When W3NbS4Te4 (#6) is calculated with r2SCAN+D3(BJ), the atomic volume is 23 Å^3/atom.